DFT results

Within DD-PBE0 on HSE06 geometries, the Cu_Hf defect in hafnium(IV) silicate (HfSiO4) (space group I41/amd) (charge 0, spin 3/2, about Cs symmetry, nucleus: Cu with 6 O at 1.98 to 2.18 Å, part of the defect and with the most spin) (remark: not checked against measurements; a lower, rearranged state exists; the ground state is unsure) is found to have a ⁶³Cu NQCC (eQV_zz/h) of -9.80 MHz. Cu on Zn's site next to Ga on Zn's site in wurtzite ZnO (space group P63mc) (charge +1, spin 1/2, about C1 symmetry, nucleus: Cu with 4 O at 1.91 to 2.20 Å, part of the defect and with the most spin) was studied in HSE06 hybrid DFT (remark: not checked against measurements), where its ⁶³Cu NQCC (eQV_zz/h) equals 124 MHz and its EFG asymmetry parameter η equals 0.48.